{"formula": "Ge", "sg": "No. 227", "case": "ordered substitutional alloy with S occupying 1/16 of the Ge sites, neutral Ge15S cell of symmetry F-43m, in shear on (111) along [11-2], other stresses relaxed", "xc": "r2SCAN", "true shear stress (at 21% shear strain) [GPa]": 3.72, "true shear stress (at 24.5% shear strain) [GPa]": 4.08, "true shear stress (at 26.2% shear strain) [GPa]": 4.19, "true shear stress (at 28% shear strain) [GPa]": 4.23, "true shear stress (at 29.8% shear strain) [GPa]": 4.14, "true shear stress (at 31.5% shear strain) [GPa]": 4.02}